V_O near the SiO2/4H-SiC(11-20) interface, layer: amorphous SiO2, distance from interface 1: 0.6 Å, bonded atoms: 2 Si
functional: r²SCAN
remark: one site in one model; shallow levels aren't counted
energetically favored charge state across the whole 4H-SiC bandgap: 0.00 e